PBEsol (partly with r2SCAN force constants) + T-matrix and Boltzmann transport predicts that a W atom occupying a C lattice site in 4H-SiC (4H polytype, C(h) site, neutral, W relaxed off-site into an interstitial-vacancy-like configuration, defect concentration 1×10²⁰ cm⁻³) (remark: the same calculation in r2SCAN missed its lab check; from a small supercell, whose images affect the defect strongly) has a mean phonon-defect scattering rate from the mass change alone (2 THz) of 5.2 ns⁻¹, a mean phonon-defect scattering rate from the mass change alone (3 THz) of 73 ns⁻¹, a mean phonon-defect scattering rate from the mass change alone (4 THz) of 770 ns⁻¹, a mean phonon-defect scattering rate from the mass change alone (6 THz) of 110 ns⁻¹, a mean phonon-defect scattering rate from the mass change alone (8 THz) of 61 ns⁻¹ and a mean phonon-defect scattering rate from the mass change alone (12 THz) of 88 ns⁻¹.